Computed values

intermetallic Be3MnAu3Cd (space group R3, #146)
functional: DFT-PBEsol
E_f: 0.01 eV per atom

Cd2SnS3 (space group P-3m1)
functional: PET-OMat-S (machine-learned potential)
E_f: -0.47 eV per atom

cesium strontium chloride CsSrCl3 (space group P1, #1)
functional: DFT (LDA)
remark: doubtful: it includes the strain energy of another functional's geometry
E_f: -2.44 eV per atom

palladium tantalum niobium selenide PdTaNbSe6 (space group Cm, #8)
functional: r²SCAN+rVV10
E_f: -0.80 eV per atom

niobium tantalum nitride NbTaN2 (space group P-6m2, #187)
functional: SCAN
remark: doubtful: it includes the strain energy of another functional's geometry
E_f: -1.26 eV per atom

silver vanadium chromium oxide Ag2VCrO4 (space group P2/c, #13)
functional: PBE+U
E_f: -1.72 eV per atom

ruthenium nickel silicide RuNi3Si4 (space group Pm, #6)
functional: SevenNet-0 (machine-learned potential)
E_f: -0.56 eV per atom

Ca6BiSbN2 (space group Fm-3m, #225)
functional: DFT (LDA)
E_f: -1.28 eV per atom

strontium hafnium ruthenium oxide Sr2HfRuO6 (space group C2/m, #12)
functional: vdW-DF-cx
remark: doubtful: it includes the strain energy of another functional's geometry
E_f: -2.79 eV per atom

hexagonal InGaO3 (space group P6_3/mmc, #194)
functional: DFT-PBEsol
E_f: -1.79 eV per atom

CuZnSn2O6 (space group R3)
functional: DFT-PBE
E_f: -1.25 eV per atom

intermetallic Nd4NiCd (space group F-43m, #216)
functional: DFT-PBE
E_f: -0.25 eV per atom

Al4Se3S (space group P3m1, #156)
functional: PBE+D3(BJ)
E_f: -0.71 eV per atom

yttrium indium aluminum nitride Y6InAlN8 (space group P-42m, #111)
functional: PET-OMAD-S (machine-learned potential)
E_f: -1.29 eV per atom

PtMoTe4 (space group P2/m)
functional: DFT (LDA)
remark: doubtful: it includes the strain energy of another functional's geometry
E_f: -0.13 eV per atom

tantalum niobium carbide Ta2Nb4C3 (space group Cm, #8)
functional: DFT-PBEsol
E_f: -0.59 eV per atom

magnesium tin oxide MgSnO2 (space group P4mm, #99)
functional: PBEsol+D3(BJ)
E_f: -1.85 eV per atom

intermetallic CoCd2 (space group Fddd, #70)
functional: PET-OMat-S (machine-learned potential)
E_f: 0.17 eV per atom

LiCrTe2 (space group P-3m1)
functional: rSCAN
remark: doubtful: it includes the strain energy of another functional's geometry
E_f: -0.73 eV per atom

BiVSe4 (space group Cmcm)
functional: DFT-PBE
E_f: -0.33 eV per atom

Ge3Si (space group P3m1, #156)
functional: DFT-r2SCAN
remark: doubtful: it includes the strain energy of another functional's geometry
E_f: 0.03 eV per atom

cobalt silver aluminum phosphide Co2Ag2AlP (space group P3m1, #156)
functional: DFT-PBE
E_f: -0.03 eV per atom

B2 InBi
functional: DFT-r2SCAN
E_f: 0.11 eV per atom

intermetallic SrIn4 (space group I4/mmm, #139)
functional: DFT-PBEsol
E_f: -0.30 eV per atom

magnesium zinc oxide MgZnO2 (space group P-1, #2)
functional: DFT (LDA)
E_f: -2.38 eV per atom

MgAgHgSn (space group F-43m)
functional: revPBE+D3(BJ)
E_f: -0.05 eV per atom

Na2Mg2GeSe (space group Pmm2, #25)
functional: DFT-r2SCAN
remark: doubtful: it includes the strain energy of another functional's geometry
E_f: -0.48 eV per atom

Ni6BSn2 (space group P-62m)
functional: DFT-r2SCAN
E_f: -0.13 eV per atom

Sn5C4Ge (space group R3m, #160)
functional: rev-vdW-DF2
E_f: 0.99 eV per atom

intermetallic NaHg3 (space group Pm-3m, #221)
functional: PBEsol+D3(BJ)
E_f: -0.22 eV per atom

hafnium niobium oxide Hf3NbO8 (space group Amm2, #38)
functional: DFT (LDA)
remark: doubtful: it includes the strain energy of another functional's geometry
E_f: -3.60 eV per atom

SnPb3SSe2Te (space group Pmm2, #25)
functional: PET-OMat-S (machine-learned potential)
E_f: -0.47 eV per atom